Calculated properties

1. cubic antiperovskite Ca3PN: r2SCAN calculated density 2.64 g cm⁻³, signed distance to the hull of all other phases (positive above) 28 meV per atom, E_coh per atom 4.10 eV/atom
2. sulvanite Cu3NbSe4: r2SCAN calculated density 5.48 g cm⁻³, signed distance to the hull of all other phases (positive above) -94 meV per atom, E_coh per atom 4.14 eV/atom
3. CaZnOS (P63mc): r2SCAN+rVV10 calculated density 3.74 g cm⁻³, signed distance to the hull of all other phases (positive above) 9 meV per atom, E_coh per atom 4.57 eV/atom [lab value: density = 3.66 g/cm³ (hexagonal, calculated from lattice parameters)]
4. GaGeS (R-3m): r2SCAN+D4 calculated density 4.35 g cm⁻³, signed distance to the hull of all other phases (positive above) 49 meV per atom
5. ThCoIr2Si2 (Cmmm): r2SCAN calculated density 12.91 g cm⁻³, signed distance to the hull of all other phases (positive above) 79 meV per atom, E_coh per atom 6.60 eV/atom, N(E_F) 0.36 per eV per atom
6. Y4PSe3 (I4/mmm): r2SCAN calculated density 5.47 g cm⁻³, signed distance to the hull of all other phases (positive above) 17 meV per atom, E_coh per atom 5.46 eV/atom, N(E_F) 0.37 per eV per atom
7. SnF4 (R3m): r2SCAN calculated density 5.37 g cm⁻³, signed distance to the hull of all other phases (positive above) 49 meV per atom, E_coh per atom 3.93 eV/atom [lab value: SnF4 (I4/mmm): cohesive energy = 3.69 eV per atom (heats of formation); SnF4 (tetragonal, I4/mmm): density = 4.78 g/cm³ (298 K)]
8. La8O8Te3Se (P4/mmm): r2SCAN calculated density 6.41 g cm⁻³, signed distance to the hull of all other phases (positive above) 4 meV per atom, E_coh per atom 6.50 eV/atom
9. Sr2SnCl6 (P-62m): r2SCAN+rVV10 calculated density 3.79 g cm⁻³, signed distance to the hull of all other phases (positive above) 22 meV per atom, E_coh per atom 4.03 eV/atom
10. MS2-LiB: PBE calculated density 1.30 g cm⁻³, signed distance to the hull of all other phases (positive above) -15 meV per atom, E_coh per atom 4.11 eV/atom, N(E_F) 0.17 per eV per atom
11. Ca2InGe2 (P4/mbm): r2SCAN calculated density 4.71 g cm⁻³, E_coh per atom 3.49 eV/atom, N(E_F) 0.394 per eV per atom
12. Li3PdSi (P63/mmc): r2SCAN calculated density 3.44 g cm⁻³, signed distance to the hull of all other phases (positive above) 43 meV per atom, N(E_F) 0.22 per eV per atom